Compound	Space group	Theory	Remark	Result
AgHg2GaS4	I-42m	r²SCAN	the crystal is unstable	energy to give off solid S 0.41 eV per S atom
RbKS	Pnma	r²SCAN	-	energy to give off solid S 3.69 eV per S atom; mass that the first step gives off as S 10.2 %
KCu2S3	Cmcm	r²SCAN+rVV10	the crystal is unstable	energy to give off solid S -0.15 eV per S atom
YS2	C2/m	r²SCANh	-	energy to give off solid S -0.014 eV per S atom
monoclinic Cu2SiS3	Cc	r²SCAN	-	energy to give off solid S 0.98 eV per S atom; mass that the first step gives off as S 25.5 %
TlPt2S3	P-3m1	r²SCAN	-	energy to give off solid S 0.65 eV per S atom; mass that the first step gives off as S 2.3 %
Ag3PS4	Pmn21	r²SCAN	-	energy to give off solid S 0.51 eV per S atom; mass that the first step gives off as S 26.6 %
YSbS4	P-1	r²SCAN+rVV10	the crystal is unstable	energy to give off solid S -1.53 eV per S atom
Li2SnS3	C2/c	r²SCAN	the crystal is unstable	energy to give off solid S 0.68 eV per S atom
Mg4HgS5	I4/m	r²SCAN	the crystal is unstable	energy to give off solid S -0.22 eV per S atom
YPS4	P-1	r²SCAN+rVV10	the crystal is unstable	energy to give off solid S 0.50 eV per S atom
Zn3Al2S6	R3	r²SCAN	the crystal is unstable	energy to give off solid S 1.82 eV per S atom
ScIn3S6	R3	r²SCANh	the crystal is unstable	energy to give off solid S 0.758 eV per S atom